Computed values

r2SCAN gives a cobalt atom occupying a zirconium lattice site (Co_Zr) in ordered Hf₀.₅Zr₀.₅O₂ (No. 65) a m_loc(Co), q = +1, PAW-sphere projection of 1.33 Bohr magnetons, a m_loc(Co), q = 0, PAW-sphere projection of 0.95 Bohr magnetons, a m_loc(Co), q = -2, PAW-sphere projection of 2.71 Bohr magnetons and a m_loc(Co), q = -3, PAW-sphere projection of 2.05 Bohr magnetons. r2SCAN predicts that a cobalt interstitial defect (Coᵢ) in m-ZrO₂ (remark: a lower state may be missing) has a m_loc(Co), q = +3, PAW-sphere projection of 1.77 Bohr magnetons, a m_loc(Co), q = +2, PAW-sphere projection of 1.01 Bohr magnetons and a m_loc(Co), q = 0, PAW-sphere projection of 1.31 Bohr magnetons.